Calculated properties

Within optB88-vdW//r2SCAN+rVV10, the reaction Ru(tmm)(CO)3 → C7H5O3Ru* + H* (by C-H scission; Ru(tmm)(CO)3 = tricarbonyl(trimethylenemethane)ruthenium) on clean (0001) surface of ruthenium (supercell area of 1.01 nm²) (remark: r2SCAN+rVV10 missed its lab check on barriers) is found to have a transition-state energy (relative to the separated reactants) of -2.72 eV.

The reaction [C4H9S]* + Mo(MeCp)(CO)2(NO) → [C4H9S]Mo(MeCp)(CO)(NO)* + CO (Mo(MeCp)(CO)2(NO) = dicarbonyl(methylcyclopentadienyl)(nitrosyl)molybdenum) at a full inhibitor layer of butanethiol (bound by BuSH → C4H9S* + ½ H2; 5.6 per nm²) on bare (100) face of TiN (supercell area of 1.78 nm²) was studied in rev-vdW-DF2//r2SCAN+rVV10 (remark: not checked against measurements; from a constrained structure, not a true saddle; the reference layer relaxed to a lower form), where its transition-state energy (relative to the separated reactants) equals 4.30 eV.

The reaction O-H* + MoCl5 → O-MoCl4* + HCl at a full inhibitor layer of butyl(dimethylamino)dimethylsilane (bound by SiMe2(nBu)(NMe2) + H* → SiC6H15* + C2H7N; 2.1 per nm²), less one molecule per cell, on amorphous SiO<sub>2</sub> with 4.1×10¹⁴ OH/cm² (supercell area of 1.45 nm²) was studied in r2SCAN+rVV10 (remark: not checked against measurements; one patch of a glass that a learned potential made; the slab has a lower form), where its transition-state energy (relative to the separated reactants) equals -0.01 eV, its activation barrier (from the adsorbed state) equals 0.66 eV, its shift of the transition-state energy by the inhibitor (inhibited less uninhibited surface, each at its best site) equals 0.40 eV, its reaction energy (from the separated reactants to the adsorbed products) equals -0.61 eV and its reaction energy (from the separated reactants to the separated products) equals -0.25 eV.

Within r2SCAN+rVV10, the reaction HfCl4 → HfCl3* + Cl* at a full inhibitor layer of tris(dimethylamino)(methyl)silane (bound by SiMe(NMe2)3 → SiC5H15N2* + C2H6N*; 1.3 per nm²), less one molecule per cell, on clean (110) surface of tungsten (supercell area of 1.48 nm²) (remark: not checked against measurements) is found to have a transition-state energy (relative to the separated reactants) of -2.89 eV, an activation barrier (from the adsorbed state) of 0.36 eV, a shift of the transition-state energy by the inhibitor (inhibited less uninhibited surface, each at its best site) of 0.13 eV and a reaction energy (from the separated reactants to the adsorbed products) of -2.98 eV.

The reaction O-H* + Hf(NEtMe)4 → O-Hf(NEtMe)3* + HNEtMe (Hf(NEtMe)4 = tetrakis(ethylmethylamido)hafnium) at a full inhibitor layer of (dimethylamino)trimethylsilane (bound by SiMe3(NMe2) + H* → SiC3H9* + C2H7N; 2.5 per nm²) on amorphous HfO<sub>2</sub> with 6.7×10¹⁴ OH/cm² (supercell area of 1.19 nm²) was studied in HSE06-D3(BJ)//r2SCAN+rVV10 (remark: not checked against measurements; a surface atom is drawn up, over an unknown barrier; from a constrained structure, not a true saddle; one patch of a glass that a learned potential made; the top may be a constrained point on the way into the layer), where its transition-state energy (relative to the separated reactants) equals 0.60 eV, its activation barrier (from the adsorbed state) equals 1.68 eV and its shift of the transition-state energy by the inhibitor (inhibited less uninhibited surface, each at its best site) equals 2.79 eV.

Within rev-vdW-DF2//r2SCAN+rVV10, the reaction [C2H3O2]* + RuCpEt(CO)2 → [C2H3O2]Ru(C5H5)Et(CO)* + CO (RuCpEt(CO)2 = dicarbonyl(cyclopentadienyl)(ethyl)ruthenium) at a full inhibitor layer of acetic acid (bound by AcOH + NH2* → C2H3O2* + NH3; 4.3 per nm²), less one molecule per cell, on amorphous Si<sub>3</sub>N<sub>4</sub> with 4.3×10¹⁴ cm⁻² NH<sub>2</sub> and 4.3×10¹⁴ cm⁻² NH (supercell area of 1.16 nm²) (remark: not checked against measurements; an unconfirmed saddle; its edge-sharing tetrahedra may be unusually reactive; one patch of a glass that a learned potential made; the slab has a lower form) is found to have a transition-state energy (relative to the separated reactants) of 1.79 eV and an activation barrier (from the adsorbed state) of 2.51 eV.

Within r2SCAN+rVV10, the reaction HfCp(NMe2)3 → C11H22HfN3* + H* (by C-H scission; HfCp(NMe2)3 = (cyclopentadienyl)tris(dimethylamido)hafnium) at a full inhibitor layer of butylamine (bound by BuNH2 → C4H10N* + ½ H2; 6.1 per nm²) on clean (111) surface of copper (supercell area of 1.48 nm²) (remark: not checked against measurements; a surface atom is drawn up, over an unknown barrier; from a constrained structure, not a true saddle) is found to have a transition-state energy (relative to the separated reactants) of 4.06 eV, an activation barrier (from the adsorbed state) of 4.54 eV and a shift of the transition-state energy by the inhibitor (inhibited less uninhibited surface, each at its best site) of 4.71 eV.

The reaction O-H* + Hf(NMe2)4 → O-Hf(NMe2)3* + HNMe2 (Hf(NMe2)4 = tetrakis(dimethylamido)hafnium) at a full inhibitor layer of acetic acid (bound by AcOH + OH* → C2H3O2* + H2O; 5.4 per nm²), less one molecule per cell, on amorphous Al<sub>2</sub>O<sub>3</sub> with 7.2×10¹⁴ OH/cm² (supercell area of 1.11 nm²) was studied in r2SCAN+rVV10 (remark: not checked against measurements; from a constrained structure, not a true saddle; one patch of a glass that a learned potential made; the reference layer relaxed to a lower form; the slab has a lower form), where its transition-state energy (relative to the separated reactants) equals 1.14 eV and its activation barrier (from the adsorbed state) equals 2.20 eV.